Fe₃Si (111) (Fm3̄m) on a SrMg₂Sb₂ (0001) (P3̄m1) substrate by r2SCAN+rVV10 -> minimum distance across the interface d_min 2.59 Å, interfacial dipole 0.44 eV
K (110) (Im3̄m) on a B₄C (010) (Cm) substrate by r2SCAN+rVV10 -> minimum distance across the interface d_min 2.81 Å, interfacial dipole -2.09 eV